First-principles data

| Crystal | Case | Theory | Remark | Result |
|---|---|---|---|---|
| corundum (Al₂O₃) | carbon at the oxygen position | DD-RSH-CAM | - | full width at half maximum of the emission band at 300 K for hole capture at charge -1 0.84 eV |
| the gas-phase dissociative electron attachment e⁻ + Mo(CO)3(NH3) → Mo(CO)2(NH3)⁻ + CO | - | PBE0-D3(BJ)//ωB97X-D3(BJ) | not checked against measurements | 0 K thermochemical limit for the reaction 2.00 eV |
| clean (110) facet of Mo | reaction MoOCl4 → MoCl4* + O* at a full inhibitor layer of butanal (bound by butanal → C4H7O* + ½ H2; 5.9 per nm²), lateral cell area: 1.54 nm² | r2SCAN+rVV10 | not checked against measurements; an unconfirmed saddle; its electronic state is in doubt; the adsorbed precursor is ionized, so this holds only at about one per cell | transition-state energy relative to the adsorbed state 1.90 eV |
| MgO | interstitial hydrogen atom next to nitrogen at the oxygen position, most stable geometry for each charge state | HSE | the supercell may bias an open shell's anisotropy; not checked against measurements | (+1/0) charge transition level above the VBM at -1.5% hydrostatic volume change 0.763 eV; (+1/0) charge transition level above the VBM at +1.5% hydrostatic volume change 0.800 eV; charge transition level ε(+1/0) relative to the VBM at -2% biaxial strain in the (001) plane, most favorable defect orientation 0.717 eV; charge transition level ε(+1/0) relative to the VBM at +2% biaxial strain in the (001) plane, most favorable defect orientation 0.808 eV; ε(+1/0) − E_VBM for the lowest-energy orientation under [110] uniaxial stress at -1% strain 0.759 eV; ε(+1/0) − E_VBM for the lowest-energy orientation under [110] uniaxial stress at +1% strain 0.747 eV |
| SiF₂N(CH₃)₂ on the Si-terminated C49-TiSi₂(021) surface (a < c < b) | - | rev-vdW-DF2 | - | closest N(ads)–Si(surf) contact 1.96 Å; closest Si(ads)–Ti(surf) contact 2.56 Å; shortest Si_ads–Si_surf distance 2.77 Å; d(C–N) in the adsorbate 1.49 Å; d(N–Si) in the adsorbate 1.91 Å; r_max(Si–F), adsorbate-internal bonds 1.63 Å |
| substitutional Se on the S site in freestanding GaS monolayer | - | rev-vdW-DF2 | not checked against measurements | neutral defect formation energy (solid selenium and α-sulfur references) 0.25 eV |
| gas-phase reaction Hf(N(CH3)2)3Cp + cyclo[OSiH2OSiH2] → Hf(OSiH2OSiH2N(CH3)2)(N(CH3)2)2Cp | second reactant: a molecular model of a siloxane ring of two Si; surface modeled: silica | ωB97X-D3(BJ) | - | entropy of reaction at 298 K and 1 bar -166.2 J/(mol K); reaction zero-point energy change ΔE_ZPE 7.2 kJ/mol |
| one Cr atom on free-standing pristine monolayer h-BN, at 6% biaxial tension | at the transition state for passing through | r2SCAN+rVV10 | - | normal distance to the central plane of the 2D layer 0.24 Å; atoms-in-molecules (AIM) charge on Cr 1.08 e; Hirshfeld spin moment of Cr 2.06 Bohr magnetons; N↑ − N↓ 2 Bohr magnetons; r_min(Cr–N) 1.86 Å; r_min(Cr–B) 1.90 Å |
| CH₃NCH on the Al-terminated (110) surface of Al₃Ta | - | optB88-vdW//rev-vdW-DF2 | the same calculation in rev-vdW-DF2 missed its lab check | formation energy (gas-phase references: CH₄, NH₃, H₂) 1.93 eV |
| InGaZnO₄ in a low-density amorphous state at 5.53 g/cm³ | In atom (with a share of the trapped electrons; neighbours O at 2.13, 2.18, 2.24 and 2.26 Å; nearest metal In at 2.81 Å; 3.74 Å from the defect) at interstitial H (charge -1; as a hydroxyl; nearest metals Zn at 2.3 Å, In at 2.5 Å, In at 2.6 Å, In at 3.0 Å and Ga at 3.5 Å) | HSE06 on r2SCAN geometries | such values missed their lab check, which had only other elements; a learned potential made the glass; metals trap two of the electrons, and in HSE06 such forms are almost never as stable as charge +1; includes a lasting rearrangement of the glass; the sign means little, as η is near 1 | ¹¹⁵In quadrupolar coupling constant C_Q 204 MHz; asymmetry parameter η of the electric field gradient tensor 1 |
| uncovered (111) face of copper | surface Cu atom (bonded to 9 Cu, and to F of the adsorbate; 0.1 Å above the adsorbate-free surface's top heavy atom) beside intact adsorbed AlMe2F, coverage 1.14 × 10¹⁴ cm⁻² | PBEsol ΔSCF on r2SCAN+rVV10 geometries | its lab check passed, but had no case like this | Cu 2p3/2 binding energy (referenced to the Fermi level, calibrated to one measured line) 932.47 eV; Cu 2p3/2 binding energy shift relative to the substrate peak -0.34 eV |
| [CeF₅]²⁻(aq) | trigonal bipyramidal, doublet | ωB97M-V/SMD//B3LYP-D4 with no outer waters | - | energy of the highest occupied molecular orbital -7.205 eV; LUMO eigenvalue (state may have diffuse character) 0.617 eV; implicit solvation energy -829.6 kJ/mol; dipole moment relative to the centre of mass 0.48 D |